Task: estimate the LDA result for wurtzite SiGe (+2.4% biaxial strain in the (11-20) plane, other dimensions held).
Answer: strain energy Es 15.04 meV per atom and half-trace of the in-plane stress tensor (compression negative) 4.493 GPa

Q: What does MACE-MPA-0 (machine-learned potential) give for C2 Ge1 Sn1 Ta2 in No. 156 (-0.5% biaxial strain in the (0001) plane)?
A: The strain energy Es is 0.483 meV per atom and the half-trace of the in-plane stress tensor (compression negative) is -0.919 GPa.

Task: estimate the r2SCAN+rVV10 result for Sb2 Se2 Te1 in No. 166 (+1% biaxial strain in the (0001) plane).
Answer: strain energy Es 1.502 meV per atom and half-trace of the in-plane stress tensor (compression negative) 0.846 GPa

Q: What does PBEsol give for Pd2InAl3 in Fmm2 (-2% biaxial strain in the (100) plane) (remark: doubtful)?
A: The strain energy Es is 5.977 meV per atom.